PBEsol ΔSCF on r2SCAN+rVV10 geometries run on fluorinated rutile SnO2(110) surface (4.7 terminal F/nm², 4.7 bridging F/nm²), surface F atom (bonded to Sn, and to Mo of the adsorbate; level with the adsorbate-free surface's top heavy atom) beside reacted MoO2Cl2 (turned into Cl2FMoO2 (with F from the slab, on F and Sn)), adsorbed at an areal density of 0.78/nm² (remark: its lab check passed, but had no case like this; other products may be lower) finished: F 1s binding energy (referenced to the vacuum level of the adsorbate-free surface, calibrated to one measured line) = 691.49 eV
r2SCAN ΔSCF on HSE06 geometries run on HfO2/SiO2 on strained Si0.75Ge0.25(001) with the in-plane lattice constant of Si, added F atom (bonded to 1 Si at 1.63 Å; 0.4 Å into the Si0.75Ge0.25 from the Si0.75Ge0.25/SiO2 interface at the channel's upper face) at an O vacancy with added 2 F (charge 0; 0.2 Å into the Si0.75Ge0.25 from the Si0.75Ge0.25/SiO2 interface at the channel's upper face) in a stack (remark: atoms' shifts narrowly missed their lab check; one small model of the interface; the alloy is an ordered stand-in) finished: F 1s line position on the binding-energy scale (Si0.75Ge0.25 VBM at zero, calibrated to one measured line) = 685.71 eV
RPBE ΔSCF on r2SCAN+rVV10 geometries run on TaN(100) (cubic, clean, distorted), F atom (in CF2; bonded to C; one of 2 alike) of reacted CF3 (split into CF2 (on Ta) and F (on Ta)), adsorbed at an areal density of 0.65/nm² (remark: its lab check passed, but had no case like this; the thin slab distorts; the surface is metastable, as it has a lower form; the slab is probably too thin, so it may be 0.4 eV off; other products may be lower) finished: BE(F 1s) relative to the Fermi edge with single-line experimental calibration = 685.40 eV
RPBE ΔSCF on r2SCAN+rVV10 geometries run on W(110), with half a layer of O in threefold hollows (2×1), F atom (in F5Mo; bonded to Mo, and to W of the surface; one of 2 alike) of reacted MoF6 (split into F5Mo (on O and W) and F (on W)), coverage 0.88 per nm² (remark: its lab check passed, but had no case like this; other products may be lower) finished: BE(F 1s) relative to the Fermi edge with single-line experimental calibration = 684.48 eV
r2SCAN ΔSCF on r2SCAN+rVV10 geometries run on HfO2 (amorphous, 6.7 surface OH per nm²), F atom (bonded to Ti, and to Hf of the surface) of intact adsorbed TiF4, adsorbed at an areal density of 0.84/nm² (remark: its lab check passed, but had no case like this; one small patch, and a learned potential made the glass; partly dissociated, with a bond stretched by over 18%; a bond of the surface opens) finished: F 1s binding energy (referenced to the vacuum level of the adsorbate-free surface, calibrated to one measured line) = 689.78 eV
HSE06 ΔSCF on r2SCAN+rVV10 geometries run on InAs(110) (clean surface), F atom (bonded to In of the surface) of the adsorbed product of the step WF6 → WF5* + F*, adsorbed at an areal density of 0.64/nm² (remark: its lab check passed, but had no case like this; the product may have lower forms) finished: F 1s binding energy (referenced to the vacuum level of the adsorbate-free surface, calibrated to one measured line) = 687.14 eV
r2SCAN ΔSCF on r2SCAN+rVV10 geometries run on bare, unpassivated (001) surface of the C54 polymorph of TiSi2, F atom (bonded to Ti of the surface; one of 3 alike) of reacted SF4 (split into S (on Si and Ti), 3 × F (on Ti) and F (on Si and Ti)), adsorbed at an areal density of 0.64/nm² (remark: its lab check passed, but had no case like this; the thin slab distorts; the surface is metastable, as it has a lower form; other products may be lower) finished: BE(F 1s) relative to the Fermi edge with single-line experimental calibration = 683.70 eV
r2SCAN ΔSCF on r2SCAN+rVV10 geometries run on Si0.5Ge0.5(100)-p(2×2) (clean, asymmetric-dimer model), F atom (bonded to Si of the surface; one of 2 alike) of reacted F2 (split into 2 × F (on Si)), adsorbed at an areal density of 0.82/nm² (remark: one random arrangement of the alloy; other products may be lower) finished: F 1s binding energy (referenced to the vacuum level of the adsorbate-free surface, calibrated to one measured line) = 690.08 eV
PBEsol ΔSCF on r2SCAN+rVV10 geometries run on hydroxylated m-ZrO2(-111) at a bridging OH coverage of 4.5 nm⁻², F atom (bonded to Zr of the surface) of reacted CF2 (split into CHFO (with OH from the slab, on Zr) and F (on Zr)), adsorbed at an areal density of 0.75/nm² (remark: its lab check passed, but had no case like this; other products may be lower) finished: F 1s binding energy (referenced to the vacuum level of the adsorbate-free surface, calibrated to one measured line) = 688.49 eV
r2SCAN ΔSCF on HSE06 geometries run on SiO2/Si(001) (model 4), added F atom (bonded to 1 Si at 1.57 Å; 4.2 Å into the amorphous SiO2 from the interface) at a Si dangling bond (backed by three O) with added F (charge 0; 4.0 Å into the amorphous SiO2 from the interface) in a stack (remark: atoms' shifts narrowly missed their lab check; one small model of the interface) finished: Si-VBM-referenced F 1s binding energy Eb with single-line calibration to experiment = 686.54 eV
PBEsol ΔSCF on r2SCAN+rVV10 geometries run on bare amorphous Al2O3, F atom (in CF; bonded to C) of reacted CF2 (split into CF (on Al and O) and F (on Al)), coverage 0.90 per nm² (remark: its lab check passed, but had no case like this; one small patch, and a learned potential made the glass; other products may be lower) finished: F 1s binding energy (referenced to the vacuum level of the adsorbate-free surface, calibrated to one measured line) = 693.28 eV
LAK ΔSCF on r2SCAN geometries run on orthorhombic Hf0.5Zr0.5O2 capacitor with TiN(111) electrodes and an excess of 5.6 oxygen atoms per nm², added F atom (bonded to 5 Ti at 2.06 to 2.52 Å; 1.6 Å into the electrode from the electrode's outer plane that the polarization points towards) at interstitial F (1.6 Å into the electrode from the electrode's outer plane that the polarization points towards) in a stack (remark: atoms' shifts narrowly missed their lab check; one small model of the interface; the oxide has a head-to-head domain wall; includes a wider rearrangement of the stack; atoms move off their sites; the defect has rebonded away from its first site) finished: F 1s CEBE (zero at EF, scale calibrated to one measured line) = 686.34 eV
r2SCAN ΔSCF on r2SCAN+rVV10 geometries run on bare (010) β-Ga2O3, F atom (in F4Mo; bonded to Mo; F-Mo 1.82 Å) of reacted MoF6 (split into F4Mo (on Ga and O) and 2 × F (on Ga)), adsorbed at an areal density of 0.73/nm² (remark: its lab check passed, but had no case like this; the surface is metastable, as it has a lower form; other products may be lower; less sure, as electrons probably drifted into a level that the hole pulls down) finished: F 1s binding energy (referenced to the vacuum level of the adsorbate-free surface, calibrated to one measured line) = 691.48 eV
HSE06 ΔSCF on r2SCAN+rVV10 geometries run on Cl/Si(111) (1 ML, one Cl on each top Si), F atom (bonded to Si of the surface; F-surface Si 1.64 Å) of reacted XeF2 (split into Xe (with no bond to the surface) and 2 × F (on Si)), adsorbed at an areal density of 0.87/nm² (remark: its lab check passed, but had no case like this; other products may be lower) finished: F 1s binding energy (referenced to the vacuum level of the adsorbate-free surface, calibrated to one measured line) = 691.54 eV
RPBE ΔSCF on r2SCAN+rVV10 geometries run on adsorbate-free Co(0001), F atom (in CF; bonded to C) of reacted CF2 (split into CF (on Co) and F (on Co)), adsorbed at an areal density of 1.19/nm² (remark: its lab check passed, but had no case like this; other products may be lower) finished: BE(F 1s) relative to the Fermi edge with single-line experimental calibration = 685.95 eV
PBEsol ΔSCF on r2SCAN+rVV10 geometries run on α-cristobalite SiO2(101) with 4.9 single silanols per nm², F atom (in CH3F4W; bonded to W; accepting an H bond from O; one of 4 alike) of the adsorbed product of the step O-WF5* + AlMe3 → O-WMeF4* + AlMe2F (earlier: WF6 binds at O-H and loses F as HF), coverage 0.61 per nm² (remark: its lab check passed, but had no case like this; the product may have lower forms) finished: F 1s binding energy (referenced to the vacuum level of the adsorbate-free surface, calibrated to one measured line) = 691.25 eV
PBEsol ΔSCF on r2SCAN+rVV10 geometries run on (0001)-oriented AlN with three-quarters of a monolayer of fluorine atoms, referenced to the topmost aluminum layer, surface F atom (bonded to 2 Al; 0.3 Å below the adsorbate-free surface's top heavy atom; one of 2 alike) beside reacted CF2 (split into C (on Al and N) and 2 × F (on Al)), adsorbed at an areal density of 1.00/nm² (remark: its lab check passed, but had no case like this; the slab has an unscreened polarization field; the slab's own field lowers the top's lines by roughly 0.55 eV against the substrate's; other products may be lower) finished: F 1s binding energy (referenced to the vacuum level of the adsorbate-free surface, calibrated to one measured line) = 692.74 eV
r2SCAN ΔSCF on HSE06 geometries run on SiO2 on the polar planes of GaN, added F atom (bonded to 2 Ga at 1.93 to 1.95 Å with an angle of 145°; 0.2 Å into the GaN from the interface at the Ga face (0001) of GaN) at an N vacancy with added F (charge 0; 0.2 Å into the GaN from the interface at the Ga face (0001) of GaN) in a stack (remark: atoms' shifts narrowly missed their lab check; one small model of the interface) finished: F 1s line position on the binding-energy scale (GaN VBM at zero, calibrated to one measured line) = 683.95 eV
RPBE ΔSCF on r2SCAN+rVV10 geometries run on (111)-oriented TiN with one NH on every N site of the next growth layer, F atom (bonded to C; one of 6 alike) of intact adsorbed hexafluoroacetylacetone (enol), adsorbed at an areal density of 1.08/nm² (remark: its lab check passed, but had no case like this; an idealized termination; a bond of the surface opens) finished: BE(F 1s) relative to the Fermi edge with single-line experimental calibration = 688.01 eV
PBEsol ΔSCF on r2SCAN+rVV10 geometries run on fluorinated wurtzite ZnO(10-10) with 11.9 F per nm², surface F atom (bonded to Zn, and to Al of the adsorbate; 0.1 Å above the adsorbate-free surface's top heavy atom) beside reacted AlCl3 (split into AlCl2 (on F and O) and Cl (on Zn)), adsorbed at an areal density of 0.75/nm² (remark: its lab check passed, but had no case like this; the surface is metastable, as it has a lower form; other products may be lower) finished: F 1s binding energy (referenced to the vacuum level of the adsorbate-free surface, calibrated to one measured line) = 692.20 eV
r2SCAN ΔSCF on r2SCAN+rVV10 geometries run on bare (0001) β-Si3N4, F atom (bonded to Si of the surface; one of 3 alike) of reacted ClF3 (split into Cl (on N) and 3 × F (on Si)), adsorbed at an areal density of 0.67/nm² (remark: its lab check passed, but had no case like this; the surface is metastable, as it has a lower form; other products may be lower) finished: F 1s binding energy (referenced to the vacuum level of the adsorbate-free surface, calibrated to one measured line) = 691.36 eV
r2SCAN ΔSCF on r2SCAN+rVV10 geometries run on bare Al(111), F atom (in F4Mo; bonded to Mo) of reacted MoF6 (split into F4Mo (on Al) and 2 × F (on Al)), coverage 0.91 per nm² (remark: its lab check passed, but had no case like this; other products may be lower) finished: BE(F 1s) relative to the Fermi edge with single-line experimental calibration = 683.72 eV
r2SCAN ΔSCF on r2SCAN+rVV10 geometries run on MgO(100) (clean surface), F atom (bonded to 2 Mg of the surface) of reacted XeF2 (split into Xe (with no bond to the surface) and 2 × F (on Mg)), adsorbed at an areal density of 0.71/nm² (remark: its lab check passed, but had no case like this; other products may be lower) finished: F 1s binding energy (referenced to the vacuum level of the adsorbate-free surface, calibrated to one measured line) = 687.71 eV
HSE06 ΔSCF run on SiO2 on the polar faces of 4H-SiC, added F atom (bonded to 1 C at 1.42 Å; 0.5 Å into the amorphous SiO2 from the interface at the C face (000-1) of 4H-SiC) at a C dangling bond (backed by three Si) with added F (charge 0; 0.2 Å into the 4H-SiC from the interface at the C face (000-1) of 4H-SiC) in a stack (remark: atoms' shifts narrowly missed their lab check; one small model of the interface) finished: binding-energy separation between the F 1s core level and the 4H-SiC VBM (calibrated with one measured line) = 684.18 eV
PBEsol ΔSCF on r2SCAN+rVV10 geometries run on GaAs(110) (clean surface), F atom (bonded to W; one of 6 alike) of intact adsorbed WF6, adsorbed at an areal density of 0.74/nm² (remark: its lab check passed, but had no case like this; less sure, as electrons probably drifted into a level that the hole pulls down) finished: F 1s binding energy (referenced to the vacuum level of the adsorbate-free surface, calibrated to one measured line) = 690.04 eV